MACE-MPA-0 (machine-learned potential) gives trigonal Mg2 O8 Sb2 Sr1 (P-3, #147) an E_f of -2.13 eV atom⁻¹.

OFR2 predicts that orthorhombic Co1 Mg4 Rh3 Si2 (Amm2, #38) (remark: doubtful: it includes the strain energy of another functional's geometry) has an E_f of -0.51 eV atom⁻¹.

vdW-DF3-opt1 predicts that orthorhombic C1 N1 (Pnnm, #58) (remark: doubtful: it includes the strain energy of another functional's geometry) has an E_f of 0.20 eV atom⁻¹.

MACE-MPA-0+D3(BJ) (machine-learned potential) predicts that rhombohedral Cd2 Mg2 Se3 Te1 (R3m, #160) has an E_f of -0.82 eV atom⁻¹.

r2SCAN+rVV10 gives monoclinic La2 Ni1 O6 Ti1 (P21/c, #14) an E_f of -3.27 eV atom⁻¹.

SCAN predicts that tetragonal Al2 Ge1 Ni2 Ta1 (I4/mmm, #139) (remark: doubtful: it includes the strain energy of another functional's geometry) has an E_f of -0.48 eV atom⁻¹.

r2SCAN+rVV10+SOC predicts that monoclinic Mg1 Pb4 Se5 (C2/m, #12) (remark: doubtful: it includes the strain energy of another functional's geometry) has an E_f of -0.72 eV atom⁻¹.

MS0 predicts that monoclinic O5 Ti1 W1 (Cm, #8) (remark: doubtful: it includes the strain energy of another functional's geometry) has an E_f of -2.54 eV atom⁻¹.

r2SCAN+rVV10 gives orthorhombic Cr2 Pt8 V1 (Immm, #71) (remark: doubtful: it includes the strain energy of another functional's geometry) an E_f of -0.31 eV atom⁻¹.

DFT-LDA predicts that tetragonal Ca4 Cs1 K2 Rb1 Sb4 (I4mm, #107) (remark: doubtful: it includes the strain energy of another functional's geometry) has an E_f of -0.84 eV atom⁻¹.

rev-vdW-DF2 predicts that a two-dimensional (2D) nanosheet of monoclinic Br2 Hf1 S2 (C2/m, #12) (1-layer-thick film) has an E_f of -1.34 eV atom⁻¹.

r2SCAN+D3(BJ) gives a sheet of Ga2S3 (Cmc21) (1 layer) an E_f of -0.78 eV atom⁻¹.